Calculated properties

When the reaction (CH3)2NNH2* → N(CH3)2* + NH2* on Pt(111) is calculated with rev-vdW-DF2 (remark: this method missed its lab check; no saddle was found on the path), the maximum energy along the proposed reaction path, relative to the adsorbed reactant is 0.59 eV and the highest energy on the proposed pathway, relative to the vapour-phase reactant is -1.15 eV. We ran RPBE//rev-vdW-DF2 on the reaction Cu(acac)* → Cu* + acac* on Al/Cu-terminated θ-CuAl2(101) (acac: acetylacetonate) (remark: the surface itself rearranges; no saddle, as the path falls straight to the products; the top lies below the separated reactants or products) and found that its maximum energy along the proposed reaction path, relative to the adsorbed reactant is -0.03 eV. When H2* → 2 H* over diene-covered Ru(10-15) at a dmbd density of 1.8 nm⁻² (1.69 nm² cell, dmbd: 2,3-dimethylbutadiene) is calculated with optB88-vdW//rev-vdW-DF2 (remark: the same calculation in rev-vdW-DF2 missed its lab check on clean surfaces' barriers; an adsorbed state may be short-lived; it may split as it lands; no saddle was found on the path), the maximum energy along the proposed reaction path, relative to the adsorbed reactant is 0.00 eV. When the reaction Al(CH3)I* → Al(CH3)* + I* on Al-terminated D023-ZrAl3(110) is calculated with r²SCAN+rVV10//rev-vdW-DF2 (remark: the same calculation in rev-vdW-DF2 missed its lab check; no saddle was found on the path; the top lies below the separated reactants or products), the maximum energy along the proposed reaction path, relative to the adsorbed reactant is -0.07 eV. We ran r²SCAN+rVV10//rev-vdW-DF2 on HI(ads) → H(ads) + I(ads) on Rh(111) at 11.9 nm⁻² F precoverage (periodic surface cell of 1.01 square nanometres) (remark: the same calculation in rev-vdW-DF2 missed its lab check on clean surfaces' barriers; an adsorbed state may be short-lived; no saddle, as the path falls straight to the products; the slab's lower magnetic state isn't used) and found that its maximum energy along the proposed reaction path, relative to the adsorbed reactant is 0.26 eV.